Simulation summary

compound, case, method, remark, change in adsorption energy relative to the clean surface (positive = weaker binding) [eV]
"COOH on the Ru(0001) surface at a 2,4-dimethylpentadienyl precoverage of 1.3 nm⁻²", "1.59 nm² cell, dmpd: 2,4-dimethylpentadienyl", rev-vdW-DF2, this method missed its lab check on clean surfaces; the clean surface's cell may differ in width, -0.05
Al(CH3)3 adsorbed on Rh(211) precovered with 7.5 CH3 per nm², 1.07 nm² cell, r²SCAN+rVV10//rev-vdW-DF2, the same calculation in rev-vdW-DF2 missed its lab check on clean surfaces; an adsorbed state may be short-lived; it may split as it lands; the slab's lower magnetic state isn't used; it binds differently on the clean surface, 2.28
MoCp(CO)2(NO) adsorbed on Mo(321) precovered with 6.6 CO per nm², simulation cell of 1.67 nm² in the surface plane, r²SCAN+rVV10//rev-vdW-DF2, the same calculation in rev-vdW-DF2 missed its lab check on clean surfaces; it may split as it lands, 1.56
NH3 adsorbed on Ir(211) precovered with 1.6 (EtCp) per nm², 1.82 nm² cell, optB88-vdW//rev-vdW-DF2, the same calculation in rev-vdW-DF2 missed its lab check on clean surfaces; the clean surface's cell may differ in width, 0.32